Simulation summary

* GaN(10-10) with 2.0 × 10¹⁴ NH2 cm⁻² replaced by F, starting from one NH2 per top Ga and one H per top N, 0.99 nm² cell: r²SCAN+rVV10 (remark: from a provisional projection) mean F-Ga ICOHP (added F bonded to 1 Ga) -6.54 eV, mean F-Ga bond order ICOBI (added F bonded to 1 Ga) 0.59
* α-cristobalite SiO2(101) with a single-silanol density of 4.9 nm⁻², reaction O-GeCl3* + H2O → O-GeCl2(OH)* + HCl (co-reactant's ligand exchange; following O-H* + GeCl4 → O-GeCl3* + HCl; the grafted Ge is bonded to one O of the surface), 1.63 nm² cell: transition-state theory on HSE06-D3(BJ)//r²SCAN+rVV10 (remark: r2SCAN+rVV10 missed its lab check on barriers) log10 of the rate constant of crossing the barrier in s⁻¹ (from the adsorbed state, 300 °C) 3.8, log10 of the rate constant of crossing the barrier in s⁻¹ (from the adsorbed state, 400 °C) 4.8
* solid Os(C9H12)(acac)2 (C9H12 has SMILES C1=CC2CC=CC(C1)C2), molecular crystal, space group P-1, 2 formula units per primitive cell, hypothetical packing copied from the Ru analogue: r²SCAN+rVV10//rev-vdW-DF2 (remark: the same calculation in rev-vdW-DF2 missed its lab check on differences between like compounds; melting and decomposition are ignored) log10 of the vapor pressure in Pa (25 °C) -6.2, log10 of the vapor pressure in Pa (125 °C) -0.2, log10 of the vapor pressure in Pa (175 °C) 1.8, log10 of the vapor pressure in Pa (225 °C) 3.4, sublimation temperature at a vapor pressure of 1 Torr 458 K
* splitting of surface-bound SiHI2 into adsorbed SiI2 and one hydrogen adatom on the silicon-terminated (110) face of Mo3Si precovered with 5.9 oxygen atoms per square nanometer, 1.35 nm² cell: rev-vdW-DF2 (remark: this method missed its lab check on clean surfaces' barriers; the layer rearranges into a higher form than its reference, and a lower one may exist; an adsorbed state may be short-lived) reverse activation barrier from the separately adsorbed products 0.47 eV
* SiO2 on 3C-SiC(001), O atom (bonded to 2 Si at 1.62 Å with an angle of 139°; 5.5 Å into the amorphous SiO2 from the interface) in a stack: HSE06 ΔSCF (remark: atoms' shifts narrowly missed their lab check; one small model of the interface) core-level O 1s binding-energy shift (relative to the mean line inside the amorphous SiO2) -0.12 eV
* unpassivated silicon (100) in the p(2×2) tilted-dimer structure, O atom (bonded to Mo, and to Si of the surface; O-Mo 1.83 Å, O-surface Si 1.74 Å) of intact adsorbed MoO2Cl2, coverage 0.85 per nm²: r²SCAN ΔSCF on r²SCAN+rVV10 geometries (remark: its lab check passed, but had no case like this; at best metastable, as a reacted form is lower; less sure, as electrons probably drifted into a level that the hole pulls down) core-level O 1s binding energy (from the vacuum level of the adsorbate-free surface, calibrated to one measured line) 536.26 eV
* surface reaction CH3C(O)2CHC(CH3)O_ads → CH3C(O)2CHC(CH2)O_ads + H_ads on single-crystal Rh(100): optB88-vdW//rev-vdW-DF2 (remark: the same calculation in rev-vdW-DF2 missed its lab check) activation barrier from the adsorbed reactant 0.27 eV
* CH2 adsorbed on N(CH3)2-precovered Mo(110) with 4.5 N(CH3)2 per nm², 1.12 nm² cell: r²SCAN+rVV10//rev-vdW-DF2 (remark: the same calculation in rev-vdW-DF2 missed its lab check on clean surfaces; the layer rearranges into a higher form than its reference, and a lower one may exist) formation energy (against CH4(g) and H2(g)) 0.51 eV, change in adsorption energy from the clean surface (positive if weaker) 0.32 eV
* Pt(PF3)(ads) → Pt(ads) + PF3(ads) on Pt(111): harmonic transition-state theory on optB88-vdW//rev-vdW-DF2 (remark: the same calculation in rev-vdW-DF2 missed its lab check on barriers) log10 of the forward rate constant in s⁻¹ (200 °C) 6.4, log10 of the forward rate constant in s⁻¹ (300 °C) 7.5, log10 of the forward rate constant in s⁻¹ (400 °C) 8.2, log10 of the backward rate constant in s⁻¹ (300 °C, per site at unit coverages) 10.1
* a shorted capacitor of wurtzite Al0.67Sc0.33N (0001) between Mo(110) electrodes, 8 cation planes thick, ordered alloy with zigzag chains of the rarer cation, bcc Mo strained to fit the film, abrupt single-domain model, with Al in place of the metal of the electrode's first plane at its top interface, polarized toward the top interface: r²SCAN+rVV10 (remark: not checked against measurements) mean out-of-plane polar cation-anion offset in the bulk 0.50 Å
* 4H-SiC (P6_3mc, #186), beryllium incorporated on the silicon sublattice complexed with arsenic incorporated on the silicon sublattice, 4H polytype, charge -1, on the Si site with 4 C at 1.89 to 1.90 Å, atom: Be with 4 C at 1.88 to 1.91 Å, part of the defect: r2SCAN Bader charge of Be (ground state) 1.64 e
* CH4_ad on the RhAl(110) facet terminated by both Al and Rh and already bearing CH3 at a surface density of 7.9 nm⁻², 1.01 nm² cell: rev-vdW-DF2 net Bader charge on the adsorbate 0.00 e, work function change on adsorption -0.03 eV, highest harmonic wavenumber of the adsorbate 3060 cm-1
* a-GeS2, reaction S-S + NH3 → S-NH2 + H-S of one molecule with one S-S bond, at one 2.05 Å bond picked for a low transition state and for a low product, with the attacked S bonded to 1 S and 1 Ge, and the leaving S to 1 S and 1 Ge at an angle of 104° to the bond: rev-vdW-DF2 on r²SCAN+rVV10 geometries (remark: not checked against measurements; a learned potential made the glass; other bonds change too) energy of the molecule beside the bond before it reacts (relative to the free gas and the empty glass) -1.39 eV
* a-In–Ga–Zn–O with cation ratio In:Ga:Zn = 1:3:6, O vacancy with one H 2.3 Å away (charge 0; as H on metal; the missing O was bonded to 1 Ga and 2 Zn; the metals nearest to the vacant site are Ga at 1.7 Å, Zn at 1.8 Å, Zn at 2.2 Å, Zn at 2.6 Å and Ga at 3.2 Å): r2SCAN (remark: not checked against measurements; a learned potential made the glass; this form is never the stable one in HSE06) standard deviation of the whole ESR pattern from In, Ga and H hyperfine splittings 92.2 mT, standard deviation of the whole ESR pattern from In, Ga and H hyperfine splittings (without the nucleus that adds most) 12.2 mT, participation ratio of the spin (as a share of a cell of about 150 atoms) 0.043
* bare Cu(111), Cl atom (bonded to W, and to Cu of the surface; one of 2 alike) of intact adsorbed WCl5, coverage 1.14 per nm²: r²SCAN ΔSCF on r²SCAN+rVV10 geometries (remark: its lab check passed, but had no case like this; may be in another magnetic state) core-level Cl 2p3/2 binding energy (from the Fermi level, calibrated to one measured line) 197.75 eV
* Mo on Al's site near the interface of amorphous Al2O3 on amorphous InGaZnO4, 0.6 Å into the amorphous Al2O3 from interface 2, at a site bonded to 4 O, Fermi level at the VBM of amorphous InGaZnO4, against bcc Mo and fcc Al: HSE06 (remark: one site in one model; not converged with the cell's size; a hybrid's energy for a metal is a doubtful reference; not checked against measurements) formation energy (charge +1) 1.95 eV